First-principles data

With PBE, we obtain for ZnMg2Au3 in P-3m1 a DOS near E_F (about ±0.4 eV) of 0.259 states/eV per atom.
Calculations on PdPt3Si4 in Pm with r2SCAN yield a DOS near E_F (about ±0.4 eV) of 0.226 states/eV per atom.